amorphous-phase InGaZnO4, Ga atom (with a share of the trapped electrons; neighbours O at 1.94, 2.00, 2.01 and 2.25 Å; nearest metal Ga at 3.10 Å; 1.8 Å from the defect) at an O vacancy (charge 0; the missing O was bonded to 1 In, 1 Ga and 1 Zn; nearest metals Ga at 1.8 Å, In at 2.1 Å, Zn at 2.4 Å, Ga at 2.8 Å and Ga at 3.2 Å) by HSE06 on r²SCAN geometries (remark: such values missed their lab check; a learned potential made the glass; it may ionize in a larger cell) -> ⁷¹Ga quadrupolar coupling constant C_Q -16.2 MHz, EFG tensor asymmetry 0.28